According to transition-state theory on r2SCAN+rVV10, the reaction [C6H3N3]H* + RuO4 → [C6H3N3]ORuO2(OH)* at a full inhibitor layer of benzotriazole (bound by benzotriazole → C6H4N3* + ½ H2; 4.7 per nm²) on bare Cu(111) surface (1.48 nm² cell, gas at 10 Pa) (remark: not checked against measurements; from a constrained structure, not a true saddle; the adsorbed precursor is ionized, so this holds only at about one per cell; with estimated vibrations) has a log10 of the prefactor of the reaction from the adsorbed state in s⁻¹ (250 °C) of 11.6.

According to r2SCAN+rVV10, the reaction Ru(acac)2* + H2 → RuH(acac)* + Hacac on amorphous Ta2O5 with 4.7 OH per nm², carrying the product of O-H* + Ru(acac)3 → O-Ru(acac)2* + Hacac (1.27 nm² cell) (remark: not checked against measurements; a structure isn't fully relaxed; one patch of a glass that a learned potential made; the slab has a lower form) has a reaction energy (from the separated reactants to the adsorbed products) of 0.57 eV and a reaction energy (from the separated reactants to the separated products) of 1.27 eV.

According to transition-state theory on rev-vdW-DF2//r2SCAN+rVV10, the reaction HfCl4 → HfCl3* + Cl* at a full inhibitor layer of butylphosphonic acid (bound by BuPO3H2 → PC4H10O3* + ½ H2; 5.4 per nm²), less one molecule per cell, on bare Co(0001) (1.47 nm² cell, gas at 10 Pa) (remark: not checked against measurements; from a constrained structure, not a true saddle; the inhibitors move aside, over an unknown barrier; the product can fall back, so it assumes a further step that takes 1 s; the top may be a constrained point on the way into the layer; with estimated vibrations) has a log10 of the net rate per site in s⁻¹, ignoring competing reactions (150 °C) of -6.5, a log10 of the net rate per site in s⁻¹, ignoring competing reactions (250 °C) of -7.6 and a log10 of the net rate per site in s⁻¹, ignoring competing reactions (350 °C) of -8.4.

At the transition-state theory on rev-vdW-DF2//r2SCAN+rVV10 level, HfCl4 adsorbed on a full inhibitor layer of phenol (bound by phenol → C6H5O* + ½ H2; 2.7 per nm²), less one molecule per cell, on bare W(110) surface (1.48 nm² cell, gas at 10 Pa) (remark: not checked against measurements; with estimated vibrations) shows a log10 of the equilibrium fractional coverage by the intact molecule, ignoring reactions (250 °C) of 0.0.

According to transition-state theory on r2SCAN+rVV10, MoO2Cl2 adsorbed on a full inhibitor layer of p-toluidine (bound by toluidine → C7H8N* + ½ H2; 5.6 per nm²), less one molecule per cell, on bare (100) face of TiN (1.78 nm² cell) (remark: not checked against measurements; it binds more strongly between the inhibitors; with estimated vibrations) has a log10 of the rate constant of molecular desorption in s⁻¹ (250 °C) of 12.2.

At the transition-state theory on optB88-vdW//r2SCAN+rVV10 level, the reaction Ta(NMe2)5 → C10H29N5Ta* + H* (by C-H scission; Ta(NMe2)5 = pentakis(dimethylamido)tantalum) on disordered RuO<sub>2</sub> on Ru(0001) with an OH density of 3.8 nm⁻² (ruthenium native-oxide model) (1.57 nm² cell, gas at 10 Pa) (remark: r2SCAN+rVV10 missed its lab check on sticking probabilities; its electronic state is in doubt; one patch of a glass that a learned potential made; other bonds change too; with estimated vibrations) shows a log10 of the rate constant of the reaction from the adsorbed state in s⁻¹ (250 °C) of 3.7.

According to HSE06-D3(BJ)//r2SCAN+rVV10, tricarbonyl(trimethylenemethane)ruthenium adsorbed on a full inhibitor layer of ethanol (bound by EtOH + OH* → C2H5O* + H2O; 3.4 per nm²) on amorphous MoO<sub>3</sub> slab with a surface OH density of 4.1 per nm², modeling the native oxide on molybdenum (1.46 nm² cell) (remark: not checked against measurements; one patch of a glass that a learned potential made) has a molecular adsorption energy (negative if bound) of -0.76 eV.

According to transition-state theory on optB88-vdW//r2SCAN+rVV10, the reaction O-H* + HfCl4 → O-HfCl3* + HCl at a full inhibitor layer of (dimethylamino)trimethylsilane (bound by SiMe3(NMe2) + H* → SiC3H9* + C2H7N; 3.3 per nm²), less one molecule per cell, on Si<sub>0.5</sub>Ge<sub>0.5</sub>(100) with OH on the Si end and H on the Ge end of each dimer, placed on alternate sides of the row (1.22 nm² cell, gas at 10 Pa) (remark: not checked against measurements; one random arrangement of the alloy; with estimated vibrations) has a log10 of the net rate per site in s⁻¹, ignoring competing reactions (150 °C) of 3.8, a log10 of the net rate per site in s⁻¹, ignoring competing reactions (250 °C) of 3.2 and a log10 of the net rate per site in s⁻¹, ignoring competing reactions (350 °C) of 2.6.

At the optB88-vdW//r2SCAN+rVV10 level, the reaction O-H* + HfCp(NMe2)3 → O-Hf(NMe2)3* + CpH (HfCp(NMe2)3 = (cyclopentadienyl)tris(dimethylamido)hafnium) on OH-passivated 4H-SiC(0001) (one Si–OH bond per topmost Si) (0.98 nm² cell) (remark: not checked against measurements; on the hexagonally stacked one of this polytype's two terraces; other bonds change too; the gaseous product is hardly bound there) shows a reaction energy (from the separated reactants to the adsorbed products) of -0.79 eV.

At the transition-state theory on rev-vdW-DF2//r2SCAN+rVV10 (no better than guessing on published processes) level, the initial uptake of HfCl4 with no inhibitor on bare Cu(111) versus α-cristobalite SiO2(101) with 4.9 OCH3 per nm² (precursor at 10 Pa) (remark: this method missed its lab check on sticking probabilities; first steps on ideal surfaces, not a film's selectivity; the limits are for a further step that takes 1 s or no time; this approach missed its lab check on selectivity; uptake on methoxylated cristobalite may be too high) shows a lower limit of log10 of the uptake rate on Cu(111) over that on methoxylated cristobalite (150 °C) of 4.8, a lower limit of log10 of the uptake rate on Cu(111) over that on methoxylated cristobalite (250 °C) of 1.9, a lower limit of log10 of the uptake rate on Cu(111) over that on methoxylated cristobalite (350 °C) of 0.0, a upper limit of log10 of the uptake rate on Cu(111) over that on methoxylated cristobalite (150 °C) of 28.5, a upper limit of log10 of the uptake rate on Cu(111) over that on methoxylated cristobalite (250 °C) of 26.6 and a upper limit of log10 of the uptake rate on Cu(111) over that on methoxylated cristobalite (350 °C) of 25.3.

According to r2SCAN+rVV10, the reaction [C6H12BO2]* + Ru(tmm)(CO)3 → [C6H12BO2]Ru(tmm)(CO)2* + CO (Ru(tmm)(CO)3 = tricarbonyl(trimethylenemethane)ruthenium) at a full inhibitor layer of pinacolborane (bound by HBpin + H* → BC6H12O2* + H2; 1.7 per nm²), less one molecule per cell, on non-crystalline Si<sub>3</sub>N<sub>4</sub> with 4.3 surface NH<sub>2</sub> and 4.3 surface NH per square nanometer (1.16 nm² cell) (remark: not checked against measurements; its edge-sharing tetrahedra may be unusually reactive; one patch of a glass that a learned potential made; the slab has a lower form) has a transition-state energy (relative to the separated reactants) of 1.27 eV, an activation barrier (from the adsorbed state) of 2.06 eV, a reaction energy (from the separated reactants to the adsorbed products) of 0.98 eV and a reaction energy (from the separated reactants to the separated products) of 1.15 eV.

At the r2SCAN+rVV10 level, HfCl4 adsorbed on a full inhibitor layer of CF3C2H4SH (bound by CF3C2H4SH + OH* → C3H4SF3* + H2O; 3.3 per nm²), less one molecule per cell, on a-HfO<sub>2</sub> with an OH site density of 6.7 sites/nm² (1.19 nm² cell) (remark: not checked against measurements; one patch of a glass that a learned potential made) shows a molecular adsorption energy (negative if bound) of -1.57 eV.

According to r2SCAN+rVV10, dimethylbis(methylcyclopentadienyl)hafnium adsorbed on bare Mo(110) surface (1.12 nm² cell) (remark: the adsorbed molecule has a nearly broken bond) has a shortest distance from the molecule's Hf to the surface's Mo of 2.79 Å, a shortest distance from the molecule's C to the surface's Mo of 2.33 Å, a shortest distance from the molecule's H to the surface's Mo of 1.95 Å, an elongation of the molecule's most stretched Hf-C bond on adsorption of 57 % and a net Bader charge of the adsorbed molecule of -1.23 e.

At the transition-state theory on r2SCAN+rVV10 level, H2 adsorbed on a full inhibitor layer of 1,3-dimethylimidazol-2-ylidene (bound by IMe → C5H7N2* + ½ H2; 3.8 per nm²) on bare Ru(0001) surface (1.57 nm² cell, gas at 10 Pa) (remark: this method missed its lab check on layers' densities and losses) shows a log10 of the equilibrium fractional coverage by the intact molecule, ignoring reactions (250 °C) of -7.4.

At the transition-state theory on rev-vdW-DF2//r2SCAN+rVV10 level, the reaction C6H15OSi* + H2 → C6H16OSi + H* at a full inhibitor layer of butyl(dimethylamino)dimethylsilane (bound by SiMe2(nBu)(NMe2) + H* → SiC6H15* + C2H7N; 2.7 per nm²) on a-Al<sub>2</sub>O<sub>3</sub> with an OH site density of 7.2 sites/nm² (1.11 nm² cell, gas at 10 Pa) (remark: r2SCAN+rVV10 missed its lab check on layers' densities and losses; one patch of a glass that a learned potential made; the slab has a lower form) shows a Arrhenius activation energy of the reaction from the adsorbed state (250 °C) of 1.81 eV, a log10 of the rate constant of the reaction from the adsorbed state in s⁻¹ (250 °C) of -5.9, a log10 of the reverse rate constant in s⁻¹ (250 °C) of 12.8 and a log10 of the reaction probability per collision (250 °C) of -20.6.

According to transition-state theory on HSE06-D3(BJ)//r2SCAN+rVV10, the reaction C6H11O* + H2O → C6H12O + OH* at a full inhibitor layer of 3-hexyne (bound by hexyne + H* → C6H11*; 2.7 per nm²) on amorphous WO<sub>3</sub> with 4.1 × 10¹⁴ OH/cm² (model of W native oxide) (1.46 nm² cell, gas at 10 Pa) (remark: r2SCAN+rVV10 missed its lab check on layers' densities and losses; one patch of a glass that a learned potential made) has a Arrhenius activation energy of the reaction from the adsorbed state (250 °C) of 1.51 eV, a log10 of the rate constant of the reaction from the adsorbed state in s⁻¹ (250 °C) of -3.5, a log10 of the reverse rate constant in s⁻¹ (250 °C) of 2.1 and a log10 of the reaction probability per collision (250 °C) of -16.9.

At the transition-state theory on optB88-vdW//r2SCAN+rVV10 level, the reaction C3H9OSi* + H2 → C3H10OSi + H* at a full inhibitor layer of (dimethylamino)trimethylsilane (bound by SiMe3(NMe2) + H* → SiC3H9* + C2H7N; 2.8 per nm²) on (0001) surface of wurtzite CoO bearing 5.7 bridging OH groups per square nanometre, representing cobalt native oxide (1.40 nm² cell, gas at 10 Pa) (remark: r2SCAN+rVV10 missed its lab check on layers' densities and losses; this method nearly closes the oxide's gap) shows a log10 of the net rate per site in s⁻¹, ignoring competing reactions (150 °C) of -10.5, a log10 of the net rate per site in s⁻¹, ignoring competing reactions (250 °C) of -6.9, a log10 of the net rate per site in s⁻¹, ignoring competing reactions (350 °C) of -4.4 and a log10 of the net rate per site in s⁻¹, ignoring competing reactions (450 °C) of -2.7.

According to transition-state theory on r2SCAN+rVV10, the reaction O-[C3H9Si]* + HfCl4 → O-HfCl3* + [C3H9Si]Cl at a full inhibitor layer of (dimethylamino)trimethylsilane (bound by SiMe3(NMe2) + H* → SiC3H9* + C2H7N; 3.4 per nm²) on 2×1 reconstruction of Si(100) with one OH and one H coadsorbed on each dimer and OH at the same end of every dimer in a row (1.18 nm² cell, gas at 10 Pa) (remark: not checked against measurements; from a constrained structure, not a true saddle; with estimated vibrations) has a Arrhenius activation energy of the reaction from the adsorbed state (250 °C) of 3.29 eV, a log10 of the prefactor of the reaction from the adsorbed state in s⁻¹ (250 °C) of 11.4, a log10 of the rate constant of the reaction from the adsorbed state in s⁻¹ (250 °C) of -20.3 and a log10 of the reaction probability per collision (250 °C) of -34.9.

According to transition-state theory on ωB97M-V//r2SCAN+rVV10, the reaction O-[C3H9Si]* + Y(MeCp)3 → O-Y(MeCp)2* + [C3H9Si]MeCp (Y(MeCp)3 = tris(methylcyclopentadienyl)yttrium) at a full inhibitor layer of (dimethylamino)trimethylsilane (bound by SiMe3(NMe2) + H* → SiC3H9* + C2H7N; 2.8 per nm²), less one molecule per cell, on amorphous SiO2 with 4.1 OH per nm² (1.45 nm² cell, gas at 10 Pa) (remark: not checked against measurements; a higher saddle may lie on the way; from a constrained structure, not a true saddle; one patch of a glass that a learned potential made; the slab has a lower form; with estimated vibrations) has a log10 of the net rate per site in s⁻¹, ignoring competing reactions (150 °C) of -32.2, a log10 of the net rate per site in s⁻¹, ignoring competing reactions (250 °C) of -26.7 and a log10 of the net rate per site in s⁻¹, ignoring competing reactions (350 °C) of -22.9.

According to rev-vdW-DF2//r2SCAN+rVV10, the reaction Co(C5H5)* + H2 → CoH* + CpH on Cu2O(100) with 5.6 bridging OH per nm² (a model of copper's native oxide), carrying the product of O-H* + CoCp2 → O-Co(C5H5)* + CpH (1.43 nm² cell) (remark: not checked against measurements; the precursor's own reaction is doubtful) has a reaction energy (from the separated reactants to the adsorbed products) of -0.31 eV.